Calculated properties

Formula & Symmetry & Functional & Remark & Result \\
\hline
NaZnGaBr$_4$ & P2$_1$/m & hybrid DFT (HSE06) & - & calculated minimum direct energy gap 4.21 eV; calculated SOC-corrected band gap 3.96 eV \\
TbErI6 & C2 & r²SCAN+rVV10 & 4f levels left out & energy above hull (E$_{hull}$) 3 meV/atom; mass per unit volume 5.36 g/cm3; formation energy per atom including spin-orbit coupling -1.587 eV/atom \\